Relaxed structures from a DFT study of the reaction Si-N + HCl → Si-Cl + H-N of one molecule with one Si-N bond in silicon-rich hydrogenated amorphous silicon nitride (SiN:H) with 13% H (modelled as Si52N56H16)

They can include metastable forms, forms that only their symmetry keeps from distorting, and reference structures, such as a clean host or a free molecule. Many lattices were held, and may come from another functional. Learned potentials proposed many of the starting structures, and made any amorphous part.

A cell of the film with the gas or its products, at a minimum along the reaction's path (1 Cl, 17 H, 56 N and 52 Si atoms), relaxed in r2SCAN+rVV10:
126
Lattice="11.4863 -0.1544 0.0192 -0.1547 11.3908 0.1011 0.0189 0.1016 11.1727" pbc="T T T"
Si 7.381 6.882 0.123
N 4.889 5.613 0.184
Si 5.09 3.872 0.45
H 2.876 6.9 0.511
Si 2.141 3.242 0.567
H 6.161 8.679 0.67
N 8.908 10.411 0.741
H 7.579 5.621 0.841
Si 4.338 7.159 0.88
Si 0.844 10.049 0.932
N 1.554 1.645 0.951
N -0.056 6.707 1.035
N 6.329 7.818 1.218
Si 9.418 8.854 1.236
H 4.111 10.842 1.156
N 7.836 1.45 1.491
Si 10.462 5.22 1.712
N 11.062 9.029 1.715
Si 7.981 11.196 1.966
N 4.831 3.523 2.125
N 2.066 3.935 2.108
Si 0.372 7.782 2.331
N 6.522 10.308 2.277
N 1.761 10.669 2.321
H 7.857 3.78 2.371
Si 4.899 10.944 2.378
Si 1.857 0.969 2.604
H 8.274 5.363 2.614
N 8.628 8.373 2.691
Si 6.939 8.679 2.71
Si 4.947 1.856 2.815
Si 3.537 4.526 2.841
N 2.004 8.042 2.793
Si 7.886 2.421 2.91
Si 0.543 4.189 2.898
N 9.205 5.685 2.853
Si 3.418 6.948 2.868
H 8.768 11.113 3.204
N 3.324 1.468 3.54
Si 2.32 9.612 3.545
N 4.07 9.914 3.609
Si 9.354 7.16 3.728
N 6.419 2.073 3.753
N 11.069 7.207 3.789
N 0.621 1.073 3.915
N 9.268 2.068 3.867
Si 10.989 2.31 4.076
N 1.169 4.955 4.341
N 6.418 8.401 4.302
N 4.039 7.279 4.442
H 8.957 1.456 4.63
H 6.688 5.847 4.689
Si 4.806 8.817 4.705
Si 2.686 4.094 4.912
Si 0.432 6.4 4.901
N 1.437 9.902 5.095
Si 0.941 0.088 5.348
Si 3.224 1.848 5.277
N 8.711 7.347 5.33
Si 6.379 2.347 5.427
Si 7.015 7.132 5.364
N 1.645 7.27 5.691
N 11.03 2.816 5.754
H 6.616 3.76 5.794
H 7.496 1.512 5.942
N 4.846 1.737 5.946
Si 3.289 6.709 5.863
N 10.716 5.852 6.083
N 3.207 5.029 6.227
N 2.197 0.871 6.315
N 11.008 -0.048 6.447
Si 1.163 8.717 6.403
N 4.702 9.153 6.407
Si 9.853 7.249 6.648
Si 11.269 4.328 6.672
H 5.149 10.011 6.729
N 10.931 8.592 6.839
Si 10.838 1.606 6.943
N 6.43 7.086 7.016
Si 4.765 7.637 7.285
Si 1.933 5.098 7.42
H 7.782 -0.029 7.591
Si 5.021 1.4 7.638
H 8.456 4.272 7.762
Si 10.803 10.051 7.825
H 10.418 4.183 7.855
Si 2.07 1.284 8.04
N 1.94 8.695 8.019
H 4.994 11.344 8.015
N 9.541 1.889 8.058
N 0.572 2.125 8.112
N 6.501 2.161 8.176
N 7.66 4.706 8.225
N 9.039 7.213 8.191
N 3.61 2.043 8.342
Si 7.503 6.434 8.252
Si 7.965 1.218 8.356
Si 2.329 7.052 8.579
N 4.093 7.123 8.834
N 2.193 4.225 8.877
N 5.009 4.484 8.886
Si 6.507 3.686 8.988
Si 1.272 9.899 9.118
Si 3.645 3.48 9.245
N 9.603 9.927 9.165
Si 10.81 2.223 9.283
N 1.922 0.153 9.402
Si 9.67 8.135 9.574
Si 5.095 6.038 9.68
N 6.694 6.734 9.727
N 1.219 6.428 9.837
N 8.126 0.945 10.047
N 11.01 3.743 10.043
Si 1.107 4.682 10.129
H 8.952 5.227 10.319
N 10.825 0.919 10.399
Si 9.309 11.212 10.403
Si 0.238 7.576 10.619
N 1.119 9.103 10.688
N 6.553 3.337 10.754
Si 0.96 0.65 10.872
N 3.698 3.231 10.941
Cl 4.308 9.073 10.878
Si 9.616 4.116 11.045
Si 7.924 2.317 11.141
N 8.824 7.937 11.085

A cell of the film after the reaction (1 Cl, 17 H, 56 N and 52 Si atoms), relaxed in r2SCAN+rVV10:
126
Lattice="11.4863 -0.1544 0.0192 -0.1547 11.3908 0.1011 0.0189 0.1016 11.1727" pbc="T T T"
Si 7.401 6.812 0.146
N 4.845 5.607 0.185
H 3.089 7.288 0.247
Si 5.075 3.865 0.428
Si 2.137 3.242 0.546
H 7.697 5.483 0.701
N 8.939 10.443 0.766
N 1.541 1.648 0.941
Si 4.468 7.244 0.862
Si 0.851 10.045 0.91
N -0.046 6.693 1.036
H 4.073 10.699 1.103
Si 9.414 8.878 1.256
N 7.882 1.476 1.481
N 6.393 7.381 1.575
Si 10.457 5.214 1.706
N 11.072 9.014 1.683
Si 7.975 11.211 1.973
N 4.814 3.503 2.101
N 2.071 3.966 2.072
H 6.4 6.536 2.168
N 6.52 10.27 2.223
H 7.607 3.819 2.338
Si 0.373 7.776 2.324
N 1.755 10.663 2.306
Si 4.877 10.884 2.309
Si 1.826 0.96 2.588
H 8.297 5.272 2.676
N 8.655 8.434 2.733
Si 6.954 8.682 2.742
Si 4.895 1.82 2.768
Si 3.539 4.532 2.819
N 9.199 5.71 2.836
Si 3.438 6.971 2.836
N 2.006 8.038 2.774
Si 7.814 2.459 2.877
Si 0.554 4.181 2.881
H 8.714 11.19 3.246
N 3.287 1.459 3.522
Si 2.313 9.608 3.533
N 4.064 9.909 3.595
N 6.368 2.002 3.704
Si 9.356 7.173 3.734
N 11.072 7.213 3.786
N 0.566 1.045 3.885
N 9.216 2.325 3.869
Si 10.981 2.311 4.042
N 1.169 4.954 4.327
N 4.062 7.284 4.421
N 6.437 8.463 4.351
H 6.669 5.897 4.694
Si 4.806 8.834 4.711
H 8.969 2.697 4.791
Si 2.689 4.098 4.894
Si 0.437 6.4 4.892
N 1.425 9.894 5.079
Si 0.911 0.073 5.331
Si 3.204 1.844 5.258
N 8.717 7.34 5.343
Si 6.378 2.199 5.387
Si 7.018 7.172 5.39
N 11.004 2.81 5.728
H 6.762 3.588 5.747
N 1.657 7.268 5.678
Si 3.307 6.71 5.844
H 7.431 1.279 5.885
N 4.821 1.704 5.929
N 10.723 5.848 6.078
N 3.212 5.031 6.21
N 2.167 0.872 6.286
N 10.995 -0.068 6.446
Si 1.165 8.711 6.394
N 4.674 9.163 6.412
Si 11.279 4.319 6.658
Si 9.858 7.239 6.662
H 5.11 10.026 6.736
N 10.935 8.581 6.846
Si 10.814 1.591 6.918
N 6.43 7.108 7.039
Si 4.758 7.651 7.293
Si 1.938 5.108 7.405
Si 5.005 1.39 7.626
H 8.443 4.26 7.73
H 7.614 11.33 7.724
H 10.423 4.173 7.837
Si 10.799 10.04 7.833
Si 2.051 1.288 8.012
N 9.523 1.883 8.037
N 1.944 8.699 8.006
H 4.976 11.338 8.02
N 0.554 2.128 8.079
N 6.49 2.151 8.152
N 7.648 4.696 8.191
N 9.039 7.208 8.209
N 3.592 2.048 8.309
Si 7.501 6.425 8.264
Si 7.95 1.203 8.353
Si 2.33 7.06 8.583
N 2.185 4.226 8.858
N 4.995 4.488 8.87
N 4.088 7.153 8.851
Si 6.493 3.683 8.963
Si 1.279 9.9 9.108
Si 3.634 3.478 9.223
N 9.599 9.923 9.182
Si 10.801 2.223 9.257
N 1.915 0.161 9.382
Si 9.643 8.141 9.604
Si 5.079 6.038 9.685
N 6.7 6.677 9.749
N 1.212 6.43 9.833
N 8.125 0.952 10.047
N 11.015 3.733 10.027
Si 1.103 4.68 10.112
H 9.021 5.254 10.239
N 10.824 0.924 10.377
Si 9.307 11.22 10.411
Si 0.24 7.58 10.627
N 6.538 3.327 10.73
N 1.164 9.096 10.679
Si 0.954 0.653 10.854
N 3.69 3.215 10.915
Cl 5.079 9.057 10.866
Si 9.617 4.138 11.009
Si 7.928 2.337 11.121
N 8.771 7.961 11.119

A cell of the film with the gas or its products, at a minimum along the reaction's path (1 Cl, 17 H, 56 N and 52 Si atoms), relaxed in r2SCAN+rVV10:
126
Lattice="10.9977 -0.0205 -0.093 -0.0211 11.4647 -0.0557 -0.0921 -0.0551 11.6884" pbc="T T T"
N 7.216 10.763 -0.01
Si 2.039 4.706 0.136
N 2.965 8.369 0.247
N 1.184 1.132 0.282
Si 5.175 3.739 0.345
Si 8.858 11.134 0.366
Si 5.825 11.409 0.809
N 8.857 1.353 0.934
Si 7.458 5.629 0.911
Si 8.828 8.169 0.949
Si 4.523 8.579 0.942
Si 7.793 2.752 1.002
H 4.445 2.708 1.125
N 8.681 4.271 1.073
Si 1.533 8.288 1.23
N 1.001 9.956 1.212
N 5.78 5.123 1.314
N 9.356 9.791 1.538
N 4.732 10.225 1.529
N 3.053 4.788 1.661
Si 1.095 1.558 1.954
N 8.062 6.917 1.98
N 0.774 3.308 2.1
Si 10.16 4.108 2.155
Si 4.469 5.768 2.225
N 4.319 7.518 2.338
Si 10.806 10.256 2.333
N 6.901 2.607 2.545
N 10.876 0.508 2.551
Si 9.421 1.33 2.583
Si 6.608 0.93 2.884
Si 2.206 3.926 2.946
N 10.293 5.658 2.889
N 1.598 7.737 2.858
Cl 6.852 9.406 2.95
Si 4.21 10.947 3.056
N 9.513 2.926 3.212
N 8.232 0.49 3.43
Si 8.695 6.215 3.438
Si 2.69 1.139 3.602
Si 3.166 8.094 3.579
H 7.978 9.503 3.562
Si 0.702 6.445 3.702
H -0.011 9.617 3.729
Si 7.929 3.268 3.808
N 7.563 4.937 3.929
N 4.636 5.429 3.907
N 1.813 5.184 3.989
N 3.521 9.685 4.015
N 5.466 0.381 4.096
N 3.061 2.797 4.056
H 6.582 8.011 4.66
Si 6.049 5.077 4.826
Si 3.201 5.663 4.847
N 8.982 7.135 4.909
N 2.265 0.331 5.138
Si 8.446 0.756 5.098
N 2.992 7.307 5.119
N 7.925 2.405 5.322
H 9.851 0.584 5.483
N 5.537 3.571 5.532
Si 3.82 3.19 5.632
Si 10.563 6.556 5.596
Si 3.069 10.331 5.566
Si 7.446 7.458 5.692
H 9.481 9.581 5.748
N 7.417 10.985 5.693
Si 5.821 0.065 5.794
H 10.24 5.152 5.991
H -0.061 10.622 6.041
H 0.667 2.159 6.201
N 3.271 4.727 6.218
N 6.527 6.096 6.161
Si 1.806 1.278 6.533
Si 6.735 2.817 6.485
N 4.538 10.596 6.453
Si 2.24 7.661 6.628
N 2.075 9.359 6.619
Si 8.405 10.007 6.638
N 3.251 2.157 6.924
N 6.082 1.348 6.951
N 0.596 7.151 6.994
N 7.639 8.516 7.024
Si 0.649 10.206 7.235
Si 3.93 5.301 7.691
N 1.421 0.193 7.845
N 7.065 3.902 7.808
Si 6.258 5.472 7.758
N 3.274 6.916 7.809
N 8.855 11.006 7.988
H 8.211 0.294 8.212
Si 4.584 10.477 8.232
H 7.95 3.835 8.308
N 10.679 9.281 8.318
Si 6.917 8.301 8.54
Si 5.617 1.101 8.595
Si 3.67 2.44 8.621
Si 0.016 7.605 8.583
H 9.783 6.789 8.711
N 5.25 8.89 8.681
N 3.485 4.122 8.896
N 6.832 6.627 8.991
Si 4.005 7.738 9.133
Si 2.492 11.393 9.122
Si 9.406 10.039 9.293
H 6.8 1.233 9.487
N 7.964 9.054 9.686
N 2.683 1.584 9.758
H 0.252 2.618 9.992
N 1.011 7.481 10.003
N 4.505 6.347 10.155
Si 2.31 8.646 10.334
N 1.778 10.322 10.271
H 6.744 2.82 10.495
Si 3.741 4.828 10.454
Si 6.144 6.584 10.678
H 9.212 6.987 10.698
Si 1.478 2.346 10.811
N 9.965 10.782 10.775
Si 7.216 9.052 11.271
N 6.531 2.9 11.483
Si 0.431 6.742 11.518
N 5.751 8.172 11.496
Si 0.672 10.893 11.465
H 4.96 0.648 11.554
N 9.746 7.121 11.56

A cell of the film with the gas or its products, at a minimum along the reaction's path (1 Cl, 17 H, 56 N and 52 Si atoms), relaxed in r2SCAN+rVV10:
126
Lattice="10.9977 -0.0205 -0.093 -0.0211 11.4647 -0.0557 -0.0921 -0.0551 11.6884" pbc="T T T"
N 7.23 10.753 -0.022
Si 2.041 4.693 0.086
N 2.994 8.444 0.227
N 1.19 1.122 0.256
Si 5.191 3.735 0.297
Si 8.862 11.126 0.362
Si 5.861 11.389 0.822
N 8.862 1.346 0.917
Si 7.481 5.628 0.873
Si 8.846 8.171 0.939
Si 4.564 8.568 0.933
Si 7.807 2.752 0.983
N 8.7 4.267 1.042
H 4.471 2.698 1.077
Si 1.557 8.294 1.199
N 0.969 9.941 1.186
N 5.797 5.123 1.263
N 3.075 4.756 1.592
N 9.31 9.786 1.57
N 4.895 10.155 1.608
Si 1.109 1.529 1.931
N 8.074 6.925 1.943
N 0.802 3.273 2.066
Si 10.193 4.092 2.117
Si 4.47 5.754 2.162
N 4.299 7.493 2.291
Si 10.791 10.24 2.328
N 10.881 0.492 2.531
N 6.923 2.626 2.534
Si 9.428 1.317 2.563
N 10.333 5.639 2.832
N 1.606 7.738 2.822
Si 6.634 0.949 2.875
Si 2.249 3.885 2.885
Si 4.279 10.906 3.07
N 9.536 2.917 3.177
N 8.238 0.467 3.41
Si 8.742 6.246 3.403
Si 3.167 8.085 3.547
Si 2.728 1.105 3.56
Si 0.753 6.408 3.654
H 0.008 9.605 3.719
Si 7.966 3.296 3.784
N 4.647 5.419 3.836
N 7.626 4.972 3.936
N 1.86 5.144 3.914
N 3.108 2.767 4.006
Cl 6.699 8.641 3.957
N 3.548 9.664 4.021
N 5.513 0.357 4.084
H 9.136 8.218 4.67
Si 6.07 5.123 4.751
Si 3.22 5.643 4.79
N 9.192 7.208 4.774
N 2.274 0.321 5.099
Si 8.478 0.782 5.072
N 2.975 7.278 5.069
N 7.966 2.43 5.289
H 9.888 0.596 5.436
N 5.574 3.611 5.471
Si 10.662 6.544 5.54
Si 3.855 3.19 5.585
Si 3.091 10.342 5.558
N 7.431 11.097 5.734
Si 5.832 0.147 5.806
Si 6.329 7.938 5.835
H 9.431 9.557 5.808
H 10.213 5.167 5.894
N 6.377 6.25 6.033
H -0.06 10.527 5.985
H 0.679 2.168 6.14
H 4.97 8.377 6.076
N 3.293 4.724 6.171
Si 6.776 2.882 6.432
Si 1.812 1.282 6.481
N 4.534 10.699 6.462
Si 2.273 7.653 6.594
N 2.115 9.353 6.609
Si 8.338 10.036 6.643
N 6.077 1.449 6.943
N 3.256 2.166 6.881
N 0.637 7.138 6.972
N 7.377 8.666 6.984
Si 0.659 10.182 7.198
Si 3.953 5.304 7.643
N 7.163 4.049 7.66
Si 6.263 5.556 7.659
N 1.405 0.193 7.789
N 3.32 6.927 7.769
N 8.869 11.003 7.99
H 8.091 4.053 8.081
H 8.244 0.303 8.234
Si 4.572 10.543 8.241
N 10.689 9.265 8.294
Si 5.617 1.166 8.582
Si 3.65 2.46 8.582
Si 0.039 7.591 8.556
Si 6.872 8.379 8.564
H 9.81 6.767 8.683
N 5.21 8.961 8.747
N 3.484 4.142 8.848
N 6.799 6.687 8.929
Si 2.486 -0.048 9.14
Si 3.993 7.753 9.123
Si 9.428 10.03 9.281
H 6.807 1.297 9.463
N 2.644 1.609 9.708
N 7.986 9.051 9.677
H 0.205 2.608 9.994
N 1.03 7.479 9.98
N 4.501 6.359 10.14
N 1.761 10.336 10.233
Si 2.311 8.667 10.31
Si 3.747 4.831 10.411
H 6.804 2.853 10.477
Si 6.149 6.582 10.636
H 9.25 7.03 10.677
Si 1.451 2.348 10.786
N 9.966 10.767 10.772
Si 7.24 9.041 11.263
Si 0.667 10.889 11.444
N 6.548 2.88 11.457
Si 0.458 6.739 11.495
N 9.778 7.139 11.546
N 5.782 8.153 11.484
H 4.934 0.577 11.578

A cell of the film after the reaction (1 Cl, 17 H, 56 N and 52 Si atoms), relaxed in r2SCAN+rVV10:
126
Lattice="10.9977 -0.0205 -0.093 -0.0211 11.4647 -0.0557 -0.0921 -0.0551 11.6884" pbc="T T T"
N 7.233 10.745 -0.03
Si 2.042 4.684 0.085
N 2.995 8.44 0.233
N 1.189 1.114 0.254
Si 5.197 3.729 0.298
Si 8.865 11.12 0.356
Si 5.866 11.379 0.819
N 8.867 1.341 0.913
Si 7.488 5.628 0.887
Si 4.566 8.562 0.935
Si 7.812 2.747 0.979
N 8.702 4.264 1.044
Si 8.849 8.166 0.951
H 4.48 2.69 1.078
Si 1.557 8.289 1.204
N 0.967 9.935 1.187
N 5.802 5.119 1.265
N 3.08 4.745 1.588
N 9.311 9.788 1.564
N 4.901 10.147 1.61
Si 1.109 1.523 1.929
N 8.087 6.919 1.964
N 0.803 3.269 2.064
Si 10.196 4.09 2.117
Si 4.471 5.746 2.16
N 4.3 7.485 2.292
Si 10.788 10.234 2.333
N 10.884 0.489 2.533
N 6.924 2.618 2.528
Si 9.431 1.313 2.561
N 10.343 5.641 2.825
N 1.608 7.732 2.828
Si 6.638 0.94 2.871
Si 2.255 3.873 2.881
Si 4.282 10.9 3.069
N 9.535 2.916 3.176
N 8.241 0.462 3.406
Si 8.764 6.229 3.426
Si 3.169 8.078 3.548
Si 2.73 1.097 3.557
Si 0.762 6.397 3.653
H 0.004 9.596 3.719
Si 7.962 3.288 3.781
N 4.645 5.41 3.834
N 7.612 4.963 3.932
N 1.868 5.133 3.907
N 3.111 2.758 4.005
Cl 6.695 8.59 3.986
N 3.555 9.656 4.023
N 5.516 0.35 4.081
Si 6.064 5.116 4.749
Si 3.221 5.632 4.789
N 9.269 7.107 4.831
N 2.274 0.314 5.097
Si 8.48 0.769 5.068
N 2.977 7.267 5.068
N 7.964 2.419 5.283
H 9.89 0.586 5.434
N 5.572 3.606 5.474
H 8.525 7.359 5.475
Si 3.854 3.181 5.587
Si 10.724 6.444 5.575
Si 3.093 10.339 5.556
N 7.433 11.084 5.727
Si 5.838 0.141 5.804
H 9.415 9.476 5.793
Si 6.232 7.949 5.858
H 10.928 10.476 5.886
H 10.39 5.054 6.016
N 6.361 6.258 6.033
H 0.678 2.16 6.136
H 4.882 8.381 6.108
N 3.292 4.717 6.172
Si 6.779 2.875 6.428
Si 1.808 1.273 6.479
N 4.538 10.695 6.462
Si 2.291 7.648 6.6
N 2.124 9.346 6.609
Si 8.341 10.005 6.618
N 6.082 1.443 6.943
N 3.253 2.157 6.881
N 0.673 7.119 6.986
N 7.343 8.649 6.971
Si 0.657 10.165 7.191
N 7.175 4.049 7.646
Si 3.955 5.293 7.645
Si 6.262 5.546 7.662
N 1.399 0.18 7.783
N 3.345 6.924 7.77
N 8.867 10.969 7.975
H 8.105 4.054 8.064
H 8.237 0.266 8.216
Si 4.571 10.541 8.242
N 10.699 9.245 8.294
Si 5.618 1.162 8.582
Si 3.648 2.452 8.582
Si 0.057 7.575 8.557
Si 6.871 8.369 8.568
H 9.828 6.745 8.673
N 5.212 8.96 8.753
N 3.483 4.134 8.85
N 6.797 6.677 8.93
Si 4.001 7.746 9.132
Si 2.46 11.407 9.08
Si 9.433 10.013 9.274
H 6.808 1.293 9.463
N 2.639 1.6 9.703
N 7.992 9.033 9.676
H 0.202 2.601 9.994
N 1.037 7.467 9.988
N 4.505 6.35 10.148
N 1.763 10.327 10.234
Si 2.313 8.659 10.315
Si 3.749 4.822 10.413
H 6.812 2.859 10.474
Si 6.154 6.572 10.644
H 9.252 7.029 10.683
Si 1.449 2.34 10.783
N 9.967 10.76 10.763
Si 7.246 9.03 11.265
Si 0.666 10.88 11.443
N 6.554 2.877 11.454
Si 0.46 6.731 11.502
N 5.784 8.146 11.486
H 4.935 0.567 11.576
N 9.78 7.134 11.553

A cell of the film with the gas or its products, at a minimum along the reaction's path (1 Cl, 17 H, 56 N and 52 Si atoms), relaxed in r2SCAN+rVV10:
126
Lattice="11.4863 -0.1544 0.0192 -0.1547 11.3908 0.1011 0.0189 0.1016 11.1727" pbc="T T T"
H 4.169 8.045 0.084
N 4.808 5.583 0.238
Si 7.43 6.887 0.176
Si 5.072 3.834 0.468
Si 2.142 3.206 0.568
H 7.711 5.542 0.708
N 8.971 10.412 0.734
Si 0.901 10.017 0.914
N 1.571 1.606 0.954
N -0.017 6.667 1.044
H 4.312 10.402 0.98
Si 4.776 7.138 1.088
Si 9.465 8.863 1.249
N 6.413 7.599 1.404
N 7.923 1.46 1.528
Si 10.449 5.213 1.716
N 11.121 8.997 1.691
Si 8.054 11.185 1.966
N 4.784 3.438 2.126
N 2.032 3.904 2.104
Si 0.398 7.747 2.332
N 6.611 10.282 2.292
N 1.821 10.631 2.299
Si 4.948 10.784 2.263
H 7.738 3.778 2.516
Si 1.857 0.922 2.601
H 8.255 5.445 2.558
N 8.693 8.412 2.712
Si 6.986 8.628 2.692
Si 4.894 1.737 2.757
N 9.195 5.706 2.846
N 2.043 7.985 2.755
Si 0.512 4.147 2.901
Si 3.505 4.444 2.862
Si 3.427 6.857 2.881
Si 7.828 2.38 2.958
H 8.935 11.148 3.13
N 3.309 1.407 3.546
Si 2.363 9.56 3.521
N 4.113 9.829 3.551
N 6.347 1.957 3.735
Si 9.376 7.177 3.738
N 11.093 7.194 3.795
N 0.603 1.011 3.908
N 9.195 2.102 4.009
Si 10.985 2.248 4.088
N 1.132 4.924 4.344
N 6.44 8.332 4.286
N 4.056 7.216 4.445
Si 4.841 8.755 4.678
H 6.769 5.806 4.778
H 8.56 0.512 4.856
H 8.964 2.601 4.877
Si 2.627 4.068 4.921
H 5.547 4.196 4.92
Si 0.431 6.378 4.913
N 1.472 9.859 5.074
Si 6.033 2.826 5.18
Si 3.181 1.849 5.268
N 8.743 7.36 5.347
Si 0.965 0.038 5.351
Si 7.051 7.124 5.39
Cl 7.797 10.845 5.455
N 1.663 7.23 5.699
N 11.024 2.788 5.759
N 4.798 1.906 5.934
H 7.308 2.936 5.92
Si 3.311 6.667 5.879
N 10.716 5.833 6.098
N 3.19 4.99 6.23
N 2.219 0.833 6.311
Si 1.189 8.685 6.398
N 4.696 9.128 6.37
N 11.061 -0.084 6.47
Si 11.274 4.308 6.683
Si 9.865 7.24 6.67
H 5.142 9.997 6.665
N 10.963 8.567 6.853
Si 10.856 1.567 6.952
N 6.449 7.111 7.048
Si 4.78 7.647 7.3
Si 1.938 5.09 7.439
Si 5.064 1.457 7.578
H 8.485 4.313 7.85
Si 10.832 10.025 7.84
H 10.408 4.153 7.854
H 7.579 11.342 7.861
H 5.04 11.388 7.853
Si 2.104 1.272 8.036
N 1.971 8.684 8.006
N 9.56 1.856 8.068
N 0.6 2.114 8.103
N 6.519 2.18 8.204
N 7.642 4.73 8.242
N 9.053 7.213 8.222
N 3.641 2.034 8.342
Si 7.497 6.461 8.302
Si 7.965 1.226 8.418
Si 2.373 7.058 8.599
N 2.199 4.202 8.88
N 5.006 4.519 8.928
N 4.124 7.223 8.898
Si 6.505 3.706 9.02
Si 1.309 9.879 9.114
Si 3.657 3.471 9.246
N 9.636 9.922 9.179
Si 10.842 2.215 9.28
N 1.955 0.136 9.393
Si 9.698 8.136 9.6
Si 5.081 6.083 9.75
N 6.689 6.758 9.788
N 1.305 6.419 9.892
N 11.036 3.734 10.045
N 8.169 0.981 10.103
Si 1.134 4.663 10.144
H 9.028 5.243 10.246
N 10.868 0.914 10.394
Si 9.345 11.22 10.407
Si 0.291 7.563 10.639
N 1.235 9.066 10.692
N 6.555 3.334 10.789
Si 0.99 0.623 10.861
N 3.696 3.195 10.937
Si 9.632 4.141 11.025
N 8.865 7.938 11.115
Si 7.958 2.349 11.18

A cell of the film after the reaction (1 Cl, 17 H, 56 N and 52 Si atoms), relaxed in r2SCAN+rVV10:
126
Lattice="11.4863 -0.1544 0.0192 -0.1547 11.3908 0.1011 0.0189 0.1016 11.1727" pbc="T T T"
H 4.193 8.037 0.087
Si 7.416 6.865 0.207
N 4.781 5.567 0.252
Si 5.05 3.813 0.452
Si 2.114 3.214 0.571
H 7.706 5.516 0.724
N 8.955 10.444 0.775
Si 0.873 10.033 0.922
N 1.505 1.623 0.967
H 4.264 10.321 0.965
N -0.018 6.669 1.06
Si 4.765 7.124 1.103
Si 9.439 8.882 1.279
N 7.734 1.455 1.451
N 6.404 7.557 1.453
Si 10.468 5.196 1.701
N 11.103 8.995 1.702
Si 7.961 11.222 1.96
N 4.8 3.4 2.116
N 2.081 3.949 2.089
Si 4.897 10.755 2.233
N 6.562 10.256 2.281
N 1.797 10.636 2.306
H 7.392 3.827 2.402
Si 0.384 7.747 2.35
H 8.257 5.441 2.52
Si 1.821 0.923 2.605
Si 4.857 1.704 2.74
N 8.681 8.402 2.743
Si 6.97 8.622 2.718
Si 7.723 2.459 2.838
N 9.194 5.671 2.849
N 2.03 7.982 2.772
Si 0.579 4.16 2.904
Si 3.556 4.442 2.868
Si 3.425 6.865 2.901
H 8.776 11.28 3.175
N 9.327 2.66 3.434
H 9.404 3.695 3.399
N 3.269 1.419 3.532
Si 2.347 9.557 3.529
N 4.09 9.835 3.562
N 6.344 1.819 3.681
Si 9.364 7.151 3.754
N 11.081 7.177 3.814
N 0.554 0.995 3.932
Si 10.97 2.245 3.944
N 6.45 8.385 4.336
N 1.169 4.939 4.351
N 4.062 7.237 4.46
Si 4.834 8.781 4.702
H 6.676 5.818 4.816
Si 2.657 4.087 4.932
Si 0.434 6.369 4.933
N 1.474 9.839 5.082
Si 3.172 1.876 5.243
Cl 9.035 0.554 5.408
Si 6.363 1.779 5.364
Si 7.027 7.134 5.423
N 8.73 7.309 5.369
Si 0.826 11.399 5.488
H 9.742 3.085 5.575
N 10.74 2.846 5.713
N 1.665 7.218 5.721
H 7.267 2.86 5.819
N 4.746 1.919 5.923
Si 3.321 6.681 5.894
H 6.666 0.457 5.951
N 10.721 5.804 6.116
N 2.212 0.865 6.272
N 3.203 5.003 6.252
Si 1.188 8.673 6.415
N 4.688 9.153 6.393
Si 9.86 7.203 6.699
H 5.155 10.012 6.688
N 11.099 11.192 6.748
Si 10.572 1.407 6.85
Si 11.289 4.311 6.777
N 10.969 8.509 6.895
N 6.44 7.14 7.083
Si 4.771 7.674 7.327
Si 1.958 5.109 7.459
Si 4.927 1.452 7.587
H 8.414 4.285 7.808
H 7.508 11.288 7.819
N 0.456 2.179 7.931
H 10.338 4.168 7.875
Si 10.856 9.933 7.937
H 4.867 11.384 7.89
Si 1.971 1.32 7.97
N 1.995 8.703 8.014
N 9.438 1.866 8.069
N 6.417 2.144 8.197
N 7.586 4.714 8.214
N 3.52 2.074 8.31
Si 7.478 6.447 8.323
N 9.046 7.178 8.254
Si 7.86 1.177 8.399
Si 2.366 7.077 8.623
N 2.14 4.203 8.893
N 4.947 4.527 8.923
N 4.115 7.238 8.924
Si 6.438 3.693 8.977
Si 10.777 2.231 9.194
Si 3.601 3.476 9.249
Si 1.301 9.87 9.152
N 9.598 9.895 9.212
N 1.849 0.184 9.353
Si 9.673 8.118 9.64
Si 5.06 6.077 9.765
N 6.676 6.734 9.816
N 1.276 6.43 9.894
N 11 3.723 10.023
N 8.087 0.924 10.078
Si 1.082 4.67 10.151
H 8.994 5.224 10.248
N 10.808 0.935 10.336
Si 9.296 11.216 10.411
N 6.512 3.336 10.737
Si 0.286 7.579 10.666
N 1.265 9.067 10.733
Si 0.916 0.648 10.848
N 3.66 3.183 10.934
Si 9.603 4.114 11.018
Si 7.888 2.323 11.12
N 8.838 7.939 11.154
